First-principles data

According to r²SCAN+U, WAlO4 (Cmmm, No. 65) has a hydrostatic pressure coefficient of the energy gap of -11.3 meV/GPa, a computed change in band gap per unit volumetric strain of 2.81 eV, a computed hydrostatic deformation potential of the lowest direct gap (dE/d ln V) of 0.90 eV, a volume scaling exponent of the magnetic moment of 1.01 and a bulk modulus of 248 GPa.

According to r²SCAN+rVV10, C14H10BrNO2 (Cc, No. 9) has a hydrostatic pressure coefficient of the energy gap of -17.5 meV/GPa, a computed change in band gap per unit volumetric strain of 0.21 eV, a computed hydrostatic deformation potential of the lowest direct gap (dE/d ln V) of 0.31 eV and a bulk modulus of 11.9 GPa.

According to r²SCAN+rVV10, Al2GaBiS6 (C2/c, No. 15) has a hydrostatic pressure coefficient of the energy gap of -239 meV/GPa, a computed change in band gap per unit volumetric strain of 3.59 eV, a computed hydrostatic deformation potential of the lowest direct gap (dE/d ln V) of 2.96 eV and a bulk modulus of 15.0 GPa.

At the r²SCAN level, SrLaO2(O2) (Cm) shows a hydrostatic pressure coefficient of the energy gap of -43.7 meV/GPa, a computed change in band gap per unit volumetric strain of 2.74 eV, a computed hydrostatic deformation potential of the lowest direct gap (dE/d ln V) of 3.48 eV, a volume scaling exponent of the magnetic moment of 0.02 and a bulk modulus of 62.7 GPa.